Simulation summary

* monoclinic Ga2O3, (Li_Ga–Zr_Ga) defect complex, minimum-energy configuration at every charge state: HSE (remark: the supercell may bias an open shell's anisotropy; its two charges lie on unlike sites or axes; not checked against measurements) defect level E(0/-1) − E_v, hydrostatic strain with ΔV/V₀ = -1.5% 1.230 eV, defect level E(0/-1) − E_v, hydrostatic strain with ΔV/V₀ = +1.5% 1.150 eV, thermodynamic transition level ε(0/-1) relative to the valence band maximum under -2% biaxial strain in the (001) plane 1.117 eV, thermodynamic transition level ε(0/-1) relative to the valence band maximum under +2% biaxial strain in the (001) plane 1.167 eV, (0/-1) charge transition level above the VBM at -1% strain under uniaxial stress along [100] 1.168 eV, (0/-1) charge transition level above the VBM at +1% strain under uniaxial stress along [100] 1.208 eV
* amorphous In-Ga-Zn oxide (In:Ga:Zn = 1:4:1), Ga atom (bonded to 4 O; 3.92 Å from the defect) at an O vacancy holding one H (charge +1; as H on metal; the missing O was bonded to 2 Ga and 1 Zn; nearest metals Zn at 1.6 Å, Ga at 1.7 Å, Ga at 3.1 Å, Ga at 3.1 Å and Ga at 3.3 Å): LAK on r2SCAN geometries (remark: such values missed their lab check; a learned potential made the glass) ⁷¹Ga quadrupole coupling C_Q (eQV_zz/h) -19.6 MHz